Computed values

CaZn₂As₂ (P3̄m1), -3% biaxial strain parallel to (0001) | DFT-PBEsol | calculated band gap 0.6 eV
Zn₃STe₂ (Imm2) | evGW0@PBEsol | calculated band gap 2.1 eV
Li₃NbO₄ (I4/mmm), under 6 GPa pressure | hybrid DFT (HSE06) | calculated band gap 2.6 eV
HfZr₄Zn (P4/mmm) | hybrid DFT (HSE06) | calculated band gap 0.0 eV
ScTaGa (P4/nmm) | DFT (r2SCAN) | calculated band gap 0.0 eV
KTiF₂Cl₂ (P4/mmm) | BLYP | calculated band gap 0.0 eV
ordered Zn₀.₅Hg₀.₅TiO₃ (R3), +2.4% strain along the [0001] axis, no transverse cell relaxation | HSEsol | calculated band gap 3.7 eV
GaBNAs (P6̄m2), -1% biaxial strain parallel to (0001) | B3PW91 | calculated band gap 0.9 eV